AgCuIn (I4mm, No. 107) (-3% biaxial strain in the (100) plane) was studied in r2SCAN+SOC, where its DOS within ~0.2 eV of E$_{F}$ equals 0.236 states/eV per atom, its Fermi-surface average of v$_{F}$ equals 12.12 10⁵ m/s, its E$_{strained}$ − E$_{unstrained}$ equals 0.973 meV atom⁻¹ and its avg. in-plane stress (+ = tension) equals -0.552 GPa.

Ni$_{3}$Sn (P6$_{3}$/mmc, No. 194) (+1.6% biaxial strain in the (10-10) plane) was studied in DFT-LDA, where its DOS within ~0.2 eV of E$_{F}$ equals 0.595 states/eV per atom, its E$_{strained}$ − E$_{unstrained}$ equals 6.661 meV atom⁻¹ and its avg. in-plane stress (+ = tension) equals 5.249 GPa.

Within MS-PBEl, V$_{6}$CN$_{2}$ (P$\bar{3}$1m, No. 162) is found to have a DOS within ~0.2 eV of E$_{F}$ of 0.490 states/eV per atom.

PdCu2Al3 (P4/mmm) was studied in hybrid DFT (HSE06), where its DOS within ~0.2 eV of E$_{F}$ equals 0.179 states/eV per atom.

Within SCAN, alpha-Sn (at 0.5 GPa) is found to have a DOS within ~0.2 eV of E$_{F}$ of 0.075 states/eV per atom.

Within DFT (r2SCAN), Zr4Ge2CN (P-3m1) is found to have a DOS within ~0.2 eV of E$_{F}$ of 0.369 states/eV per atom.

Within LDA+SOC, Zr$_{3}$TiC (Pm$\bar{3}$m, No. 221) is found to have a DOS within ~0.2 eV of E$_{F}$ of 1.255 states/eV per atom.

Within DFT (PBEsol), Mg$_{2}$ZrCu$_{4}$Ge (P4/mmm, No. 123) is found to have a DOS within ~0.2 eV of E$_{F}$ of 0.388 states/eV per atom, a Hill-averaged shear modulus G$_{H}$ of 49.52 GPa, a Hill-averaged Young's modulus of 127.3 GPa, a C$_{11}$ of 165.7 GPa, a C$_{12}$ of 47.43 GPa and a C$_{13}$ of 79.73 GPa.

Within DFT-LDA, LuAuGe (P6$_{3}$mc, No. 186) (-2% uniaxial strain along [1-100]) is found to have a DOS within ~0.2 eV of E$_{F}$ of 0.205 states/eV per atom.

Within DFT (r2SCAN), PtPd$_{2}$Cd (P4/mmm, No. 123) is found to have a DOS within ~0.2 eV of E$_{F}$ of 0.818 states/eV per atom and a Fermi-surface average of v$_{F}$ of 3.935 10⁵ m/s.

Within hybrid DFT (HSE06), BaPd$_{2}$Sn (R$\bar{3}$m, No. 166) (on the lattice of BaRh2Sn) is found to have a DOS within ~0.2 eV of E$_{F}$ of 0.524 states/eV per atom and a Fermi-surface average of v$_{F}$ of 6.441 10⁵ m/s.

BaMgCu$_{2}$P$_{2}$ (P$\bar{3}$m1, No. 164) (-0.5% biaxial strain in the (11-20) plane) was studied in DFT (r2SCAN), where its DOS within ~0.2 eV of E$_{F}$ equals 0.078 states/eV per atom, its E$_{strained}$ − E$_{unstrained}$ equals 0.462 meV atom⁻¹ and its avg. in-plane stress (+ = tension) equals -0.811 GPa.

Sc4SnC2Se (P-6m2) was studied in DFT (r2SCAN), where its DOS within ~0.2 eV of E$_{F}$ equals 0.206 states/eV per atom.

Within WC, In3AlN3Sb (P3m1) is found to have a DOS within ~0.2 eV of E$_{F}$ of 0.116 states/eV per atom.

V$_{3}$S$_{2}$ (I4/mmm, No. 139) (at 3 GPa) was studied in DFT-LDA, where its DOS within ~0.2 eV of E$_{F}$ equals 0.687 states/eV per atom.

cubic Nb$_{3}$Sn (+1.6% uniaxial strain along [001], other dimensions held) was studied in hybrid DFT (HSE06), where its DOS within ~0.2 eV of E$_{F}$ equals 1.013 states/eV per atom.

Within WC, AgIr$_{7}$ (P4/mmm, No. 123) (-1% biaxial strain in the (110) plane) is found to have a DOS within ~0.2 eV of E$_{F}$ of 0.865 states/eV per atom.

RuAl (I4$_{1}$/amd, No. 141) was studied in hybrid DFT (HSE06), where its DOS within ~0.2 eV of E$_{F}$ equals 0.526 states/eV per atom and its Fermi-surface average of v$_{F}$ equals 4.393 10⁵ m/s.

HfNi$_{2}$B$_{2}$ (I4/mmm, No. 139) was studied in DFT (r2SCAN), where its DOS within ~0.2 eV of E$_{F}$ equals 0.511 states/eV per atom, its polarization-averaged intraband plasma energy equals 4.912 eV, its free-carrier plasma energy in the ab plane equals 3.886 eV, its intraband plasma energy for polarisation parallel to the c axis equals 6.494 eV, its bulk resistivity × MFP, directional mean equals 10.48 10⁻¹⁶ Ω m² and its ρ$_{0λ}$ within the basal plane equals 14.43 10⁻¹⁶ Ω m².

SrPtAl$_{2}$ (R3m, No. 160) was studied in DFT (PBEsol), where its DOS within ~0.2 eV of E$_{F}$ equals 0.509 states/eV per atom, its Fermi-surface average of v$_{F}$ equals 5.265 10⁵ m/s, its Hill-averaged shear modulus G$_{H}$ equals 37.18 GPa, its Hill-averaged Young's modulus equals 94.08 GPa, its C$_{11}$ equals 165.2 GPa and its C$_{12}$ equals 60.53 GPa.

Within DFT (PBEsol), La$_{4}$Cu$_{2}$O (I4/mmm, No. 139) is found to have a DOS within ~0.2 eV of E$_{F}$ of 0.811 states/eV per atom, a Hill-averaged shear modulus G$_{H}$ of 22.45 GPa, a Hill-averaged Young's modulus of 60.57 GPa, a C$_{11}$ of 109.8 GPa, a C$_{12}$ of 34.85 GPa and a C$_{13}$ of 52.32 GPa.

Within DFT (PBEsol), EuCo$_{2}$Ge$_{2}$ (I4/mmm, No. 139) is found to have a DOS within ~0.2 eV of E$_{F}$ of 1.147 states/eV per atom, a spin polarization around the Fermi energy of 56.98 % and a maximum site-projected spin moment of 6.670 Bohr magnetons.

Within WC, L12 LaSn$_{3}$ (remark: doubtful) is found to have a DOS within ~0.2 eV of E$_{F}$ of 0.582 states/eV per atom.

SrLaZn$_{2}$Sb$_{2}$ (P$\bar{3}$m1, No. 164) (on the lattice of SrLaCu2Sb2) was studied in DFT-LDA, where its DOS within ~0.2 eV of E$_{F}$ equals 0.561 states/eV per atom.